Computed values

compound & space group & case & theory & result \\
\hline
BaNiCu$_{2}$ & R3m & - & MACE-MPA-0 (machine-learned potential) & lowest Γ-point phonon frequency excluding acoustic modes (imaginary reported as negative) 43.44 cm⁻¹ \\
Ti$_{3}$PtSi$_{4}$ & Pm & under uniaxial strain of +1.5% in the [001] direction, other dimensions fixed & r²SCAN & mean nearest-neighbour distance 2.470 Å; minimum first-shell coordination distance d$_{min}$ of Si 2.427 Å; longest Si–neighbour distance in the first coordination sphere 2.911 Å \\